Simulation summary

[r2SCAN+rVV10] H-terminated Ge(110) (one H per surface Ge atom), etch step (*Ge)(*GeH)2GeH + HF(g) → (*GeH)2GeHF + *GeH (HF breaking the Ge-Ge back bond), 1.36 nm² cell: length of the new Ge-F bond in the product = 1.77 Å, length of the new Ge-H bond in the product = 1.54 Å
[r2SCAN+rVV10] Si₀.₅Ge₀.₅(100)-2×1 capped with one H per dimer atom, etch step (*Ge)2GeF2 + HF(g) → (*Ge)GeF3 + *GeH (HF breaking the Ge-Ge back bond; once the site has reacted with 1 HF), 1.22 nm² cell (remark: one random arrangement of the alloy): length of the new Ge-F bond in the product = 1.75 Å, length of the new Ge-H bond in the product = 1.54 Å
[r2SCAN+rVV10] hydroxylated (101) face of α-cristobalite (SiO₂) bearing 4.9 Q³ silanols per nm², etch step (*O)3Ge(OH) + HF(g) → (*O)3GeF + H2O(g) (HF replacing OH; Ge in place of the reacting Si atom), 1.63 nm² cell: length of the new Ge-F bond in the product = 1.71 Å
[r2SCAN+rVV10] (0001)-oriented β-Si₃N₄ covered by NH₂ and NH species at respective areal densities of 6.0 and 6.0 per nm², etch step (*N)2(*NH)Ge(NH2) + HF(g) → (*N)2(*NH)GeF + NH3(g) (HF replacing NH2; Ge in place of the reacting Si atom), 1.50 nm² cell: length of the new Ge-F bond in the product = 1.76 Å